Simulation summary

TiW8 (I4/mmm); vdW-DF2; calculated VBM–CBM gap: 0.0 eV
As4Sc5Se (Immm); PBEsol; calculated VBM–CBM gap: 0.0 eV
Sc2FeCo3 (P63/mmc), (10-10) surface, 4.2 Å film; HSE06; calculated VBM–CBM gap: 0.0 eV
Mo4PtTa5 (P4/mmm), (101)-oriented surface, 12.6 Å thin film; optB88-vdW; calculated VBM–CBM gap: 0.0 eV
Ga2SnTe (I-42d), (110)-oriented surface, 13.1 Å thin film; HSE06; calculated VBM–CBM gap: 0.9 eV
GeNbRu (P-6m2); HSE06; calculated VBM–CBM gap: 0.0 eV
Al7In6 (R-3m); mBEEF; calculated VBM–CBM gap: 0.0 eV
Hf3S2Se8Ti2 (C2/m), atomically thin sheet, 2 ML; HSE06+D3(BJ); calculated VBM–CBM gap: 0.8 eV